First-principles data

silanol-terminated alpha-quartz SiO2(0001) (9.7 OH nm⁻², all geminal), ordered monolayer of the aminosilane C16H21NSi (O-H* + R-SiMe2(NMe2) → O-SiMe2R* + HNMe2, R = biphenyl-4-yl), 3.25 molecules/nm², 2 per cell
functional: rev-vdW-DF2
remark: this kind of calculation missed its lab check
monolayer thickness (from the uncoated surface's top atom to the molecules', not counting H): 9.1 Å

monoclinic InGaZnO4 (IGZO) [#10], pair made of a Zn monovacancy and Mg replacing Zn, Ga and Zn ordered in rows, charge -1, spin 1/2, about C1 symmetry, nucleus: Zn with 4 O at 1.97 to 1.99 Å, 1.99 Å from the atom with the most spin
functional: r2SCAN on HSE06 geometries
remark: this charge is never the stable one
quadrupole coupling eQVzz/h of ⁶⁷Zn: 9.96 MHz
net spin on the atom (in its Voronoi cell): 0.006 electrons

diamond cubic Si [Fd-3m], Ge on Si's site, neutral, 1e20 defects/cm³
functional: PBEsol (partly with r2SCAN force constants) + T-matrix and Boltzmann transport
remark: the same calculation in r2SCAN missed its lab check
mean phonon-defect scattering rate from the mass change alone (1 THz): 0.090 ns⁻¹
mean phonon-defect scattering rate from the mass change alone (1.5 THz): 0.57 ns⁻¹
mean phonon-defect scattering rate from the mass change alone (2 THz): 2.7 ns⁻¹
mean phonon-defect scattering rate from the mass change alone (3 THz): 76 ns⁻¹
mean phonon-defect scattering rate from the mass change alone (4 THz): 51 ns⁻¹
mean phonon-defect scattering rate from the mass change alone (6 THz): 33 ns⁻¹

ZnCl_ads → Zn_ads + Cl_ads on the (0001) surface of ruthenium
functional: harmonic transition-state theory on optB88-vdW//rev-vdW-DF2
remark: the same calculation in rev-vdW-DF2 missed its lab check on barriers
log10 of the forward rate constant in s⁻¹ (200 °C): 11.8
log10 of the forward rate constant in s⁻¹ (300 °C): 11.8
log10 of the forward rate constant in s⁻¹ (400 °C): 11.8
log10 of the backward rate constant in s⁻¹ (300 °C, per site at unit coverages): 7.9

free-standing HfO2 slab (parent phase: polar orthorhombic Pca21, orientation: (110), cation layers: 8), c as the polar axis, 1 O removed from each side per 36 Å² cell, 2 F added for every O removed
functional: one-shot HSE06 on r2SCAN+rVV10 orbitals and geometries
remark: not checked against measurements
surface energy (mean of both faces, relative to the crystal and free HF and H2O at 0 K): 0.30 J/m²
energy relative to the bulk monoclinic (P21/c) phase and free HF and H2O at 0 K: 158.8 meV per cation
energy of the crystal that it was cut from relative to the bulk monoclinic (P21/c) phase: 71.9 meV per cation
energy change from the bare film (per O replaced by 2 F, taking up HF and giving off H2O, negative if favorable): -3.112 eV
change in ionisation energy from the bare film (from the bulk band edge, mean of both faces): 2.16 eV